DFT results

Q: What does TASK on r2SCAN+rVV10 geometries give for a ferroelectric o-phase (Pca21) Hf0.5Zr0.5O2 (001) layer between two grounded Mo (110) contacts (8 cation planes thick, ordered alloy, bcc Mo strained to fit the film, abrupt single-domain model, polarization counted from cubic fluorite, with 1 O added for each outermost cation at its top interface, polarized toward the top interface) (remark: not checked against measurements)?
A: The internal electric field along the film normal (positive along the polarization) is 0.0 MV/cm.

Q: What does TASK on r2SCAN+rVV10 geometries give for a zero-bias junction of FE Hf0.5Zr0.5O2(001) (Pca2_1) with Ti-terminated TiN(111) on both sides (8 cation planes thick, ordered alloy, rock-salt TiN strained to fit the film, abrupt single-domain model, polarization counted from cubic fluorite, with Ti in place of all the outermost cations at its top interface, polarized toward the top interface) (remark: not checked against measurements; sensitive to spin; the film became distorted at an interface)?
A: The internal electric field along the film normal (positive along the polarization) is -2.6 MV/cm.

Task: estimate the RPBE on r2SCAN+rVV10 geometries result for a shorted capacitor of tetragonal (P4mm) BaTiO3 (001) between Ir(001) electrodes (16 cation planes thick, ending in TiO2 below and BaO above, fcc Ir strained to fit the film, abrupt single-domain model, polarized toward the top interface) (remark: not checked against measurements).
Answer: internal electric field along the film normal (positive along the polarization) 1.5 MV/cm

Q: What does LDA on r2SCAN+rVV10 geometries give for a short-circuited CoSi2(001)/Hf0.5Zr0.5O2(001)/CoSi2(001) capacitor with a ferroelectric Pca2_1 film and Si-terminated electrodes (10 cation planes thick, ordered alloy, fluorite-type CoSi2 strained to fit the film, abrupt single-domain model, polarization counted from cubic fluorite) (remark: not checked against measurements; the electrode is strained by up to 5.1%)?
A: The internal electric field along the film normal (positive along the polarization) is -0.1 MV/cm.